Computed values

Calculations on the substitutional Si-S pair (both on Cu sites) in cubic Cu (copper) [No. 225] (supercell, N_sites = 108) with r2SCAN (remark: not checked against measurements; only an order of magnitude, with no vibrational entropy) yield a log₁₀ Keq for the pairing reaction X + Y ⇌ XY at 100 °C (dilute limit, concentrations normalized per host atom) of 1.2 and a log₁₀ Keq for the pairing reaction X + Y ⇌ XY at 400 °C (dilute limit, concentrations normalized per host atom) of 1.0.
With PBEsol on rescaled r²SCAN geometries, we obtain for the Cu-Ti pair (Cu on Al's site and Ti on Al's site) in Al [Fm-3m] (108-site supercell) (remark: not checked against measurements; takes r2SCAN's k-mesh correction, which is too large for this functional; may not be converged with the k-mesh; only an order of magnitude, with no vibrational entropy) a log₁₀ Keq for the pairing reaction X + Y ⇌ XY at 100 °C (dilute limit, concentrations normalized per host atom) of 2.3 and a log₁₀ Keq for the pairing reaction X + Y ⇌ XY at 400 °C (dilute limit, concentrations normalized per host atom) of 2.0.
Calculations on interstitial O paired with Al substituting for Mo in cubic Mo (molybdenum) [No. 229] (supercell, N_sites = 108) with PBEsol on rescaled r²SCAN geometries (remark: not checked against measurements; the interaction reaches far, so further shells and periodic images may matter; only an order of magnitude, with no vibrational entropy) yield a log₁₀ Keq for the pairing reaction X + Y ⇌ XY at 100 °C (dilute limit, concentrations normalized per host atom) of 14.0 and a log₁₀ Keq for the pairing reaction X + Y ⇌ XY at 400 °C (dilute limit, concentrations normalized per host atom) of 7.9.
With r2SCAN, we obtain for the N-O pair (interstitial N and O off-centre on a vacant Ir site) in Ir [Fm-3m] (108-site supercell) (remark: not checked against measurements; may include binding to the vacancy beside O; the interaction reaches far, so further shells and periodic images may matter; only an order of magnitude, with no vibrational entropy) a log₁₀ Keq for the pairing reaction X + Y ⇌ XY at 100 °C (dilute limit, concentrations normalized per host atom) of 11.0 and a log₁₀ Keq for the pairing reaction X + Y ⇌ XY at 400 °C (dilute limit, concentrations normalized per host atom) of 6.2.